formula & symmetry & functional & result \\
\hline
CaPd2Si2 & I4/mmm & r²SCAN & phonon-limited resistivity along the most conductive direction at 300 K 15.09 micro-ohm cm; resistivity anisotropy ρ$_{max}$/ρ$_{min}$ 1.35; phonon-limited resistivity at 77 K from the Ziman formula (r2SCAN) 2.82 micro-ohm cm; phonon-limited temperature coefficient of resistivity α (r2SCAN, 300 K) 0.373 % per K; electron transport lifetime τ$_{tr}$ at 300 K (Drude model, r2SCAN) 9.4 fs; ħω_p (r²SCAN) 5.33 eV \\
RhYH$_{4}$ & Cmcm & GGA-PBEsol & phonon-limited resistivity along the most conductive direction at 300 K 12.18 micro-ohm cm; resistivity anisotropy ρ$_{max}$/ρ$_{min}$ 7.10; resistivity due to phonon scattering at 77 K, calculated with Ziman's formula 2.87 micro-ohm cm; temperature coefficient of the phonon-limited resistivity at 300 K 0.471 % per K; Drude relaxation time at 300 K 13.6 fs; PBEsol plasma energy 4.03 eV \\
PdBaAs & P6$_{3}$/mmc & GGA-PBEsol & phonon-limited resistivity along the most conductive direction at 300 K 28.01 micro-ohm cm; resistivity anisotropy ρ$_{max}$/ρ$_{min}$ 14.37; resistivity due to phonon scattering at 77 K, calculated with Ziman's formula 8.33 micro-ohm cm; temperature coefficient of the phonon-limited resistivity at 300 K 0.35 % per K; Drude relaxation time at 300 K 6.5 fs; PBEsol plasma energy 4.32 eV \\
Al$_{3}$AuLa & I4mm & GGA-PBEsol & phonon-limited resistivity along the most conductive direction at 300 K 13.58 micro-ohm cm; resistivity anisotropy ρ$_{max}$/ρ$_{min}$ 1.23; resistivity due to phonon scattering at 77 K, calculated with Ziman's formula 2.30 micro-ohm cm; temperature coefficient of the phonon-limited resistivity at 300 K 0.37 % per K; Drude relaxation time at 300 K 20.6 fs; PBEsol plasma energy 4.05 eV \\
CaRh2P2 & I4/mmm & r²SCAN & phonon-limited resistivity along the most conductive direction at 300 K 36.47 micro-ohm cm \\
Au$_{4}$CaLi$_{2}$ & I4/mmm & GGA-PBEsol & phonon-limited resistivity along the most conductive direction at 300 K 8.27 micro-ohm cm; resistivity anisotropy ρ$_{max}$/ρ$_{min}$ 1.13; resistivity due to phonon scattering at 77 K, calculated with Ziman's formula 1.74 micro-ohm cm; temperature coefficient of the phonon-limited resistivity at 300 K 0.35 % per K; Drude relaxation time at 300 K 16.8 fs; PBEsol plasma energy 5.71 eV \\
In$_{2}$CdMg$_{2}$Na & P4/mmm & r²SCAN & phonon-limited resistivity along the most conductive direction at 300 K 6.84 micro-ohm cm; resistivity anisotropy ρ$_{max}$/ρ$_{min}$ 2.63; phonon-limited resistivity at 77 K from the Ziman formula (r2SCAN) 1.75 micro-ohm cm; phonon-limited temperature coefficient of resistivity α (r2SCAN, 300 K) 0.35 % per K; electron transport lifetime τ$_{tr}$ at 300 K (Drude model, r2SCAN) 10.0 fs; ħω_p (r²SCAN) 7.52 eV \\
IrW$_{2}$Ta$_{3}$ & P-3m1 & GGA-PBEsol & phonon-limited resistivity along the most conductive direction at 300 K 11.39 micro-ohm cm; resistivity anisotropy ρ$_{max}$/ρ$_{min}$ 1.17; resistivity due to phonon scattering at 77 K, calculated with Ziman's formula 1.88 micro-ohm cm; temperature coefficient of the phonon-limited resistivity at 300 K 0.36 % per K; Drude relaxation time at 300 K 17.9 fs; PBEsol plasma energy 4.66 eV \\
NiAs-type IrSb & - & r²SCAN & phonon-limited resistivity along the most conductive direction at 300 K 20.47 micro-ohm cm; resistivity anisotropy ρ$_{max}$/ρ$_{min}$ 1.43; phonon-limited resistivity at 77 K from the Ziman formula (r2SCAN) 4.98 micro-ohm cm; phonon-limited temperature coefficient of resistivity α (r2SCAN, 300 K) 0.342 % per K; electron transport lifetime τ$_{tr}$ at 300 K (Drude model, r2SCAN) 4.7 fs; ħω_p (r²SCAN) 6.73 eV \\
Al$_{5}$GaZr$_{2}$ & Immm & GGA-PBEsol & phonon-limited resistivity along the most conductive direction at 300 K 8.69 micro-ohm cm; resistivity anisotropy ρ$_{max}$/ρ$_{min}$ 2.24; resistivity due to phonon scattering at 77 K, calculated with Ziman's formula 1.09 micro-ohm cm; temperature coefficient of the phonon-limited resistivity at 300 K 0.393 % per K; Drude relaxation time at 300 K 23.4 fs; PBEsol plasma energy 4.41 eV \\
Rh$_{2}$BaSi$_{2}$ & I4/mmm & GGA-PBEsol & phonon-limited resistivity along the most conductive direction at 300 K 11.61 micro-ohm cm; resistivity anisotropy ρ$_{max}$/ρ$_{min}$ 2.10; resistivity due to phonon scattering at 77 K, calculated with Ziman's formula 2.71 micro-ohm cm; temperature coefficient of the phonon-limited resistivity at 300 K 0.38 % per K; Drude relaxation time at 300 K 23.4 fs; PBEsol plasma energy 3.42 eV \\
BiThPo & P4/nmm & GGA-PBEsol & phonon-limited resistivity along the most conductive direction at 300 K 14.48 micro-ohm cm; resistivity anisotropy ρ$_{max}$/ρ$_{min}$ 21.06; resistivity due to phonon scattering at 77 K, calculated with Ziman's formula 4.61 micro-ohm cm; temperature coefficient of the phonon-limited resistivity at 300 K 0.34 % per K; Drude relaxation time at 300 K 13.8 fs; PBEsol plasma energy 4.08 eV \\
half-Heusler BiCuMg & - & GGA-PBEsol & phonon-limited resistivity along the most conductive direction at 300 K 14.58 micro-ohm cm; resistivity anisotropy ρ$_{max}$/ρ$_{min}$ 1.00; resistivity due to phonon scattering at 77 K, calculated with Ziman's formula 2.86 micro-ohm cm; temperature coefficient of the phonon-limited resistivity at 300 K 0.35 % per K; Drude relaxation time at 300 K 22.7 fs; PBEsol plasma energy 3.84 eV \\
AuBaLiSb2 & P4/nmm, #129 & GGA-PBEsol & phonon-limited resistivity along the most conductive direction at 300 K 28.89 micro-ohm cm; resistivity anisotropy ρ$_{max}$/ρ$_{min}$ 5.57; resistivity due to phonon scattering at 77 K, calculated with Ziman's formula 8.37 micro-ohm cm; temperature coefficient of the phonon-limited resistivity at 300 K 0.35 % per K; Drude relaxation time at 300 K 9.5 fs; PBEsol plasma energy 3.61 eV \\
Al$_{4}$PaTh & F-43m & GGA-PBEsol & phonon-limited resistivity along the most conductive direction at 300 K 43.11 micro-ohm cm; resistivity anisotropy ρ$_{max}$/ρ$_{min}$ 1.00; resistivity due to phonon scattering at 77 K, calculated with Ziman's formula 8.69 micro-ohm cm; temperature coefficient of the phonon-limited resistivity at 300 K 0.35 % per K; Drude relaxation time at 300 K 7.9 fs; PBEsol plasma energy 3.78 eV \\
TiTcSi4 & P4/mmm & r²SCAN & phonon-limited resistivity along the most conductive direction at 300 K 17.51 micro-ohm cm; resistivity anisotropy ρ$_{max}$/ρ$_{min}$ 4.35; phonon-limited resistivity at 77 K from the Ziman formula (r2SCAN) 1.67 micro-ohm cm; phonon-limited temperature coefficient of resistivity α (r2SCAN, 300 K) 0.426 % per K; electron transport lifetime τ$_{tr}$ at 300 K (Drude model, r2SCAN) 14.2 fs; ħω_p (r²SCAN) 3.82 eV \\
ZrNi$_{2}$Sb & P6$_{3}$/mmc & GGA-PBEsol & phonon-limited resistivity along the most conductive direction at 300 K 39.91 micro-ohm cm; resistivity anisotropy ρ$_{max}$/ρ$_{min}$ 3.35; resistivity due to phonon scattering at 77 K, calculated with Ziman's formula 8.54 micro-ohm cm; temperature coefficient of the phonon-limited resistivity at 300 K 0.36 % per K; Drude relaxation time at 300 K 9.8 fs; PBEsol plasma energy 3.10 eV \\
Lu$_{2}$PI$_{2}$ & P-3m1 & GGA-PBEsol & phonon-limited resistivity along the most conductive direction at 300 K 18.23 micro-ohm cm; resistivity anisotropy ρ$_{max}$/ρ$_{min}$ 29.72; resistivity due to phonon scattering at 77 K, calculated with Ziman's formula 4.91 micro-ohm cm; temperature coefficient of the phonon-limited resistivity at 300 K 0.36 % per K; Drude relaxation time at 300 K 16.7 fs; PBEsol plasma energy 3.30 eV \\
Zr2InC MAX phase & P63/mmc & GGA-PBEsol & phonon-limited resistivity along the most conductive direction at 300 K 10.76 micro-ohm cm; resistivity anisotropy ρ$_{max}$/ρ$_{min}$ 5.08; resistivity due to phonon scattering at 77 K, calculated with Ziman's formula 1.99 micro-ohm cm; temperature coefficient of the phonon-limited resistivity at 300 K 0.39 % per K; Drude relaxation time at 300 K 23.8 fs; PBEsol plasma energy 3.74 eV \\
Pd$_{3}$LiNa$_{2}$ & R-3m & GGA-PBEsol & phonon-limited resistivity along the most conductive direction at 300 K 4.25 micro-ohm cm; resistivity anisotropy ρ$_{max}$/ρ$_{min}$ 5.08; resistivity due to phonon scattering at 77 K, calculated with Ziman's formula 1.10 micro-ohm cm; temperature coefficient of the phonon-limited resistivity at 300 K 0.35 % per K; Drude relaxation time at 300 K 35.5 fs; PBEsol plasma energy 4.87 eV \\
NbSiP & P4/nmm & r²SCAN & phonon-limited resistivity along the most conductive direction at 300 K 47.40 micro-ohm cm; resistivity anisotropy ρ$_{max}$/ρ$_{min}$ 1.19; phonon-limited resistivity at 77 K from the Ziman formula (r2SCAN) 5.74 micro-ohm cm; phonon-limited temperature coefficient of resistivity α (r2SCAN, 300 K) 0.39 % per K; electron transport lifetime τ$_{tr}$ at 300 K (Drude model, r2SCAN) 14.3 fs; ħω_p (r²SCAN) 2.61 eV \\
IrLi$_{2}$ & P6/mmm & r²SCAN & phonon-limited resistivity along the most conductive direction at 300 K 1.04 micro-ohm cm; resistivity anisotropy ρ$_{max}$/ρ$_{min}$ 26.40; phonon-limited resistivity at 77 K from the Ziman formula (r2SCAN) 0.46 micro-ohm cm; phonon-limited temperature coefficient of resistivity α (r2SCAN, 300 K) 0.375 % per K; electron transport lifetime τ$_{tr}$ at 300 K (Drude model, r2SCAN) 37.1 fs; ħω_p (r²SCAN) 6.75 eV \\
D022 ZrAl3 & I4/mmm & GGA-PBEsol & phonon-limited resistivity along the most conductive direction at 300 K 11.29 micro-ohm cm; resistivity anisotropy ρ$_{max}$/ρ$_{min}$ 1.06; electrical resistivity of a square nanowire 8 nm wide at 300 K 28.6 micro-ohm cm; electron–phonon resistivity ρ$_{e}$-ph at 300 K times mass density 47.1 μΩ cm g/cm³ \\
SrPt3Al2 & P6/mmm & GGA-PBEsol & phonon-limited resistivity along the most conductive direction at 300 K 4.82 micro-ohm cm; resistivity anisotropy ρ$_{max}$/ρ$_{min}$ 5.48; resistivity due to phonon scattering at 77 K, calculated with Ziman's formula 2.03 micro-ohm cm; temperature coefficient of the phonon-limited resistivity at 300 K 0.36 % per K; Drude relaxation time at 300 K 15.3 fs; PBEsol plasma energy 5.49 eV \\